DFT results

With HSE, we obtain for hydrogen at an interstitial site adjacent to a nitrogen-on-oxygen substitution in monoclinic zirconium oxide (space group P2_1/c) (charge -1, spin 1/2, on the O site with 3 Zr at a mean 2.09 Å, about C1 symmetry, nucleus: Zr with 7 O at 2.03 to 2.28 Å, 3.35 Å from the atom with the most spin) (remark: not checked against measurements; this charge is never the stable one) a C_Q(⁹¹Zr) of -22.4 MHz and an EFG asymmetry (V_xx − V_yy)/V_zz of 0.57.